We ran PBE on NbTiO4 (Cmmm) and found that its lowest optical phonon frequency at Γ (imaginary shown as negative) is 117.3 cm-1.
When Cd3CSe (Pmmm) is calculated with PBE, the average volume per atom is 21.7 Å³/atom.
When NiPtAgAl (P4mm) is calculated with SCAN (remark: doubtful: it includes the strain energy of another functional's geometry), the heat of formation is -0.29 eV/atom.
We ran r²SCAN on chalcopyrite CdSnSb2 (+0.75% equibiaxial strain in (001)) and found that its average volume per atom is 35.2 Å³/atom.
We ran PBE on MnFeCo3Ni3 (P4mm) (+2% uniaxial strain along [110]) and found that its calculated Eg is 0.00 eV.
When rock-salt zirconium monocarbide (Fm-3m) is calculated with RPBE, the electronic density of states near the Fermi level (within about 0.2 eV) is 0.153 states/eV per atom and the mean carrier speed at the Fermi energy is 5.607 10⁵ m/s.
When orthorhombic platinum silicide (Pnma) (-1.5% equibiaxial strain in (001)) is calculated with PET-OMat-S (machine-learned potential), the elastic strain energy is 6.388 meV per atom and the average in-plane stress (σxx + σyy)/2 (tensile > 0) is -4.580 GPa.
When Fe3Ni4Hg (Pmmm) (+0.8% equibiaxial strain in (001)) is calculated with PBE, the magnetic moment per atom is 1.29 μB per atom.
When HfZrSn2O8 (P-4m2) is calculated with LAK, the electron effective mass is 0.45 m_e.
We ran GFN1-xTB (tight binding) on Nb2Se5 (I4/mmm) (remark: doubtful: it relaxed to a cell whose proportions differ from the given one's by over 8%) and found that its average volume per atom is 37.3 Å³/atom.
We ran r²SCAN on Ga4P3As (Amm2) (at a pressure of 3 GPa) and found that its calculated Eg is 1.60 eV. Experimentally, GaP0.75As0.25 (alloy, F-43m) has a band gap of 2.12 eV (300 K, indirect, single-crystal epitaxial film, optical measurement).
We ran PET-OMat-S (machine-learned potential) on FePtNi6 (P4/mmm) (remark: without LO-TO splitting) and found that its maximum zone-center phonon frequency (no LO-TO splitting) is 273 cm-1.